Calculated properties

[LDA (VWN)] FeIr3 in P63/mmc, on the lattice of WIr3: electronic density of states near the Fermi level (within about 0.2 eV) = 1.310 states/eV per atom, spin polarisation near the Fermi level = 48.42 %, highest spin magnetic moment among all atomic sites = 2.512 μ_B
[GGA-PBEsol] Cr2Sr2O5 in Pmmm, orthorhombic: calculated E_gap = 0.00 eV